- SF4 adsorbed on Si(100)-(2×1), with one Cl on each dimer atom, coverage 0.85 per nm², intact: r²SCAN+rVV10 (remark: at best metastable, as a reacted form is lower in r2SCAN+rVV10) substrate deformation energy E_def,sub 0.00 eV, adsorbate deformation energy 0.00 eV, interaction term of the adsorption energy, with adsorbate and surface in their deformed geometries -0.24 eV, non-local dispersion part of the adsorption energy -0.15 eV, change in vibrational zero-point energy (ZPE) due to adsorption 0.01 eV, highest-frequency harmonic mode of the adsorbate 855 cm⁻¹
- HfCl4 adsorption on chlorinated monoclinic HfO2(-111) bearing 2.3 μ1-Cl and 6.9 μ2-Cl per nm², not dissociated, surface concentration 0.76E14 cm-2: r²SCAN+rVV10 substrate deformation energy E_def,sub 0.06 eV, adsorbate deformation energy 0.28 eV, interaction term of the adsorption energy, with adsorbate and surface in their deformed geometries -0.89 eV, non-local dispersion part of the adsorption energy -0.36 eV, change in vibrational zero-point energy (ZPE) due to adsorption 0.01 eV, highest-frequency harmonic mode of the adsorbate 386 cm⁻¹
- GaMe3 adsorbed on amorphous SiO2 with 4.1 OH per nm², not dissociated, surface concentration 0.69E14 cm-2: r²SCAN+rVV10 (remark: one small patch, and a learned potential made the glass; the surface is metastable, as it has a lower form) substrate deformation energy E_def,sub 0.18 eV, adsorbate deformation energy 0.13 eV, interaction term of the adsorption energy, with adsorbate and surface in their deformed geometries -1.11 eV, non-local dispersion part of the adsorption energy -0.32 eV
- H2Se adsorbed on hydroxylated α-Al2O3(0001), with 15.3 bridging OH per nm², coverage 0.73 per nm², intact: r²SCAN+rVV10 substrate deformation energy E_def,sub 0.04 eV, adsorbate deformation energy 0.03 eV, interaction term of the adsorption energy, with adsorbate and surface in their deformed geometries -0.51 eV, non-local dispersion part of the adsorption energy -0.15 eV, change in vibrational zero-point energy (ZPE) due to adsorption 0.05 eV, highest-frequency harmonic mode of the adsorbate 2416 cm⁻¹